- V2Te in P4/nmm: HSE06+D3(BJ) volume 16.4 Å³/atom